Computed values

Calculations on Mg3ZrAg4 (P4/mmm) with r2SCAN yield a resistivity times mean free path along worst axis of 16.0 ×10⁻¹⁶ Ω m² and a spin polarisation of current of -8 %. Calculations on LaCuGa3 (No. 107) with r2SCAN yield a resistivity times mean free path along worst axis of 21.6 ×10⁻¹⁶ Ω m². Calculations on Pd17In4Se4 (No. 87) with r2SCAN yield a resistivity times mean free path along worst axis of 33.9 ×10⁻¹⁶ Ω m². Calculations on Sc13Mg3 (No. 38) with r2SCAN yield a resistivity times mean free path along worst axis of 53.2 ×10⁻¹⁶ Ω m² and a spin polarisation of current of -23 %. Calculations on Sr3InTi2O9 (No. 164) with r2SCAN yield a resistivity times mean free path along worst axis of 53.9 ×10⁻¹⁶ Ω m² and a spin polarisation of current of -99 %. With r2SCAN, we obtain for Y3PdPt2InSn2 (No. 38) a resistivity times mean free path along worst axis of 41.1 ×10⁻¹⁶ Ω m². With r2SCAN, we obtain for AgGa5Sn (No. 123) a resistivity times mean free path along worst axis of 8.55 ×10⁻¹⁶ Ω m². With r2SCAN, we obtain for ThCr2Si2-type LaCo2P2 a resistivity times mean free path along worst axis of 29.1 ×10⁻¹⁶ Ω m². With r2SCAN, we obtain for FeNi3Al4 (P4/mmm) a resistivity times mean free path along worst axis of 13.1 ×10⁻¹⁶ Ω m². With r2SCAN, we obtain for BaSrF2 (No. 166) a resistivity times mean free path along worst axis of 137 ×10⁻¹⁶ Ω m². Calculations on Sn2SbAs (No. 160) with r²SCAN+rVV10 yield a resistivity times mean free path along worst axis of 16.2 ×10⁻¹⁶ Ω m². Calculations on Ti8PdCu3 (No. 123) with r2SCAN yield a resistivity times mean free path along worst axis of 52.4 ×10⁻¹⁶ Ω m². With r2SCAN, we obtain for V2FeRh3 (No. 65) a resistivity times mean free path along worst axis of 11.9 ×10⁻¹⁶ Ω m² and a spin polarisation of current of -18 %. Calculations on silver polonide (No. 14) with r2SCAN yield a resistivity times mean free path along worst axis of 250 ×10⁻¹⁶ Ω m². Calculations on La6Pt3Ge (P21/m) with r2SCAN yield a resistivity times mean free path along worst axis of 53.9 ×10⁻¹⁶ Ω m². Calculations on LaY2Pd (Pnma) with r2SCAN yield a resistivity times mean free path along worst axis of 60.9 ×10⁻¹⁶ Ω m² and a spin polarisation of current of 6 %. Calculations on Y4PTe3 (No. 139) with r²SCAN+rVV10 yield a resistivity times mean free path along worst axis of 53.4 ×10⁻¹⁶ Ω m². With r2SCAN, we obtain for V2Co3Pt4 (C2/m) a resistivity times mean free path along worst axis of 16.7 ×10⁻¹⁶ Ω m² and a spin polarisation of current of 12 %. Calculations on La6C2NS3 (C2/m) with r2SCAN yield a resistivity times mean free path along worst axis of 40.8 ×10⁻¹⁶ Ω m². With r2SCAN, we obtain for Ba2IrCuGa6 (No. 166) a resistivity times mean free path along worst axis of 26.7 ×10⁻¹⁶ Ω m². With r2SCAN, we obtain for FeCo5 (No. 123) a resistivity times mean free path along worst axis of 10.2 ×10⁻¹⁶ Ω m² and a spin polarisation of current of 53 %. Calculations on ZrTi2Ni3PdAs4 (No. 6) with r2SCAN yield a resistivity times mean free path along worst axis of 191 ×10⁻¹⁶ Ω m². With r²SCAN+rVV10, we obtain for Ag5Br6 (No. 12) a resistivity times mean free path along worst axis of 266 ×10⁻¹⁶ Ω m². With r2SCAN, we obtain for SrMg2In2 (I4/mmm) a resistivity times mean free path along worst axis of 16.1 ×10⁻¹⁶ Ω m². With r2SCAN, we obtain for Ta2VRh9 (No. 123) a resistivity times mean free path along worst axis of 13.1 ×10⁻¹⁶ Ω m². With r2SCAN, we obtain for KCuAm2S4 (No. 63) a resistivity times mean free path along worst axis of 92.7 ×10⁻¹⁶ Ω m² and a spin polarisation of current of 100 %. Calculations on Sr2Cu3Au (No. 69) with r2SCAN yield a resistivity times mean free path along worst axis of 23.8 ×10⁻¹⁶ Ω m². Calculations on La4CuSn8 (Pmm2) with r2SCAN yield a resistivity times mean free path along worst axis of 83.2 ×10⁻¹⁶ Ω m². Calculations on SrNiPdIn5 (No. 44) with r2SCAN yield a resistivity times mean free path along worst axis of 25.2 ×10⁻¹⁶ Ω m². With r2SCAN, we obtain for Ti2Nb5Rh (No. 55) a resistivity times mean free path along worst axis of 15.2 ×10⁻¹⁶ Ω m². Calculations on RbMo6Se7 (No. 148) with r2SCAN yield a resistivity times mean free path along worst axis of 429 ×10⁻¹⁶ Ω m². Calculations on Au4Ga2Sn (No. 166) with r2SCAN yield a resistivity times mean free path along worst axis of 10.9 ×10⁻¹⁶ Ω m².